Calculated properties

| Compound | Symmetry | Case | Functional | Remark | Result |
|---|---|---|---|---|---|
| Ba3Fe2Ga2Al2O12 | P21 | - | DFT-HSE06 | - | calculated Eg^dir 4.74 eV |
| VFe₂Cl₈ | C2/m, monoclinic | - | r²SCAN+U+rVV10 | - | iron 3d occupation number per atom 5.9; iron 3d band centre (filled states only, valence band top at zero) -6.37 eV; vanadium 3d occupation number per atom 3.6; vanadium 3d band centre (filled states only, valence band top at zero) -1.28 eV; chlorine 3p occupation number per atom 5.5; chlorine 3p band centre (filled states only, valence band top at zero) -3.10 eV |
| Sc₂PmLi₃S₆ | C2/m, monoclinic | - | DFT-r2SCAN | - | splitting of the top two valence bands 0.00 eV |
| ZnMg₂Ca₅ | Pbam, orthorhombic | - | DFT-r2SCAN | - | elastic stiffness C11 41.2 GPa; elastic stiffness C12 9.2 GPa; elastic stiffness C13 16.4 GPa; elastic stiffness C22 50.8 GPa; elastic stiffness C23 15.8 GPa; elastic stiffness C33 45.5 GPa |
| Pt₆Pd₃Ca₂Sr | R3̄m, rhombohedral | - | DFT-r2SCAN | - | average net Bader charge per Sr atom 1.45 e; average net Bader charge per Ca atom 1.42 e; average net Bader charge per Pd atom -0.22 e; average net Bader charge per Pt atom -0.61 e |
| Fe₂Na₂OSe₂ | I4/mmm, tetragonal | - | DFT-r2SCAN | - | calculated VBM–CBM gap 0.56 eV |
| CsMnO₄ (cesium permanganate) | Pnma, orthorhombic | - | DFT-r2SCAN | - | enthalpy of formation -1.60 eV per atom |
| bismuth-IV | - | - | r²SCAN+rVV10 | - | bismuth 6s occupation number per atom 1.9; bismuth 6s band centre (filled states only, Fermi level at zero) -10.88 eV; bismuth 6p occupation number per atom 3.0; bismuth 6p band centre (filled states only, Fermi level at zero) -2.77 eV |
| SnMgRb₂ | Cmcm, orthorhombic | - | DFT-r2SCAN | - | average volume per atom 43.3 A^3/atom |
| RbSnF5 | C2/c | 119Sn Mössbauer spectrum | DFT-r2SCAN | - | δ(Sn) relative to CaSnO₃ or SnO₂ -0.21 mm/s; electric quadrupole splitting at the tin nucleus -1.81 mm/s; EFG tensor eigenvalue Vzz for Sn 21.6 ×10²¹ V/m²; Sn-site field-gradient asymmetry parameter 0.24 |
| NiZr₃P₂ | Pnma, orthorhombic | - | DFT-r2SCAN | - | average net Bader charge per Zr atom 1.35 e; average net Bader charge per Ni atom -0.71 e; average net Bader charge per P atom -1.66 e |
| PbNa₂KF₈ | P2/m, monoclinic | - | DFT-r2SCAN | - | EFG tensor eigenvalue Vzz for K -2.07 ×10²¹ V/m²; K-site field-gradient asymmetry parameter 0.19; magnitude of e²qQ/h at the K site 3.01 MHz; highest ν_NQR(K) 1.52 MHz; EFG tensor eigenvalue Vzz for Na 1.18 ×10²¹ V/m²; Na-site field-gradient asymmetry parameter 0.08 |
| Cr₂P₄O₁₃ (chromium(III) tetraphosphate) | P2₁/c, monoclinic | - | r²SCAN+U | - | net magnetization 0.32 μB/atom |
| OsNaKCl₆ | P312, trigonal | - | r²SCAN+rVV10 | - | average volume per atom 27.8 A^3/atom |
| Bi₃O₂S₃ | I4/mmm, tetragonal | - | r²SCAN+rVV10 | - | average net Bader charge per Bi atom 1.66 e; average net Bader charge per O atom -1.23 e; average net Bader charge per S atom -0.84 e |
| ordered Hf₀.₅Zr₀.₅NiCuIn | P4̄m2, tetragonal | - | DFT-r2SCAN | - | density of electronic states at εF 0.38 per eV per atom |
| Pd9CuSn2 | P4/mmm | - | DFT-r2SCAN | - | imaginary part of the interband dielectric function at 3 eV 11; imaginary part of the interband dielectric function at 5 eV 6.4 |
| InScBa₂S₅ | Cmc2₁, orthorhombic | - | r²SCAN+rVV10 | - | average net Bader charge per Ba atom 1.48 e; average net Bader charge per Sc atom 1.88 e; average net Bader charge per In atom 1.30 e; average net Bader charge per S atom -1.23 e |
| Zn₂PtMgLa | Imm2, orthorhombic | - | DFT-r2SCAN | - | product of resistivity and electron mean free path along the least favourable axis 15.0 ×10⁻¹⁶ Ω m² |
| Mo₃MgS₄ | P1̄, triclinic | - | DFT-r2SCAN | - | elastic stiffness C45 -2.3 GPa; elastic stiffness C46 5.4 GPa; elastic stiffness C56 -1.8 GPa |
| TaFeLaCaO₆ | Pc, monoclinic | - | r²SCAN+U | - | density-of-states mass of conduction electrons 8.8 m₀; electron effective density of states (Nc) at 300 K 6.5e+20 per cm³; energy distance to the next-lowest conduction band with the same spin orientation 0.00 eV; hole effective mass mh* 9.5 m₀; density of states effective mass of holes 14 m₀; effective valence band density of states (300 K) 1.3e+21 per cm³ |
| SrPdZn2Sn | Imm2 | - | DFT-r2SCAN | - | density of electronic states at εF 0.37 per eV per atom |
| Ga₈Ni₄Sr | I4/mmm, tetragonal | - | DFT-r2SCAN | - | average Bader volume per Sr atom 16.2 Å3; average Bader volume per Ni atom 13.4 Å3; average Bader volume per Ga atom 15.1 Å3 |
| C₁₄H₁₄N₄S₂ | P2₁/c, monoclinic | - | r²SCAN+rVV10 | - | effective mass of electrons 1.70 m₀ |
| Sr₄CN₄ | Pnma, orthorhombic | - | DFT-HSE06 | - | calculated Eg^dir 2.27 eV; calculated electronic band gap Eg with SOC included 2.14 eV |
| Na₂KSbCl₆ | R3, rhombohedral | - | r²SCAN+rVV10 | - | bulk modulus B0 21 GPa |
| In2Nb6VCl18 | R-3 | - | r²SCAN+U | - | enthalpy of formation -1.46 eV per atom |
| SrMgMnP₂O₈ | P1̄, triclinic | - | r²SCAN+U shifted to the HSE06 gap | - | direct optical absorption onset E_onset at 1 μm⁻¹ 6.41 eV; calculated offset of the absorption onset above the band gap 1.16 eV; direct optical absorption onset E_onset at 10 μm⁻¹ 7.63 eV; α_dir(589 nm) 0.00 per μm; ideal solar cell efficiency for a 0.5 μm thick absorber with direct absorption only 0.0 % |
| LaPd5P2 | Immm | - | DFT-r2SCAN | elastically unstable | ρ 8.99 g/cc |
| SnPdTi₂ | I4/mmm, tetragonal | - | DFT-r2SCAN | - | product of resistivity and electron mean free path along the least favourable axis 22.5 ×10⁻¹⁶ Ω m²; charge-current spin polarization Pj -22 % |
| TcCs₂OBr₅ | I4mm, tetragonal | - | r²SCAN+rVV10 | - | bromine 4p occupation number per atom 5.5; bromine 4p band centre (filled states only, valence band top at zero) -2.12 eV |
| ThCuPO | P4/nmm | - | DFT-r2SCAN | - | magnitude of e²qQ/h at the O site 0.583 MHz; highest ν_NQR(O) 0.175 MHz |